LiCu3 [Pmm2] (same cell size and shape as PdCu3) was studied in optB88-vdW, where its computed E_g equals 0.00 eV.